With MACE-MPA-0 (machine-learned potential), we obtain for Hf<sub>8</sub>BN<sub>3</sub>O<sub>4</sub> (space group R-3m, no. 166) (remark: doubtful: the cell and its end members may not have kept one structure) an enthalpy of mixing ΔH<sub>mix</sub> from the R-3m end members Hf<sub>2</sub>BO and Hf<sub>2</sub>NO of -31.99 meV atom⁻¹.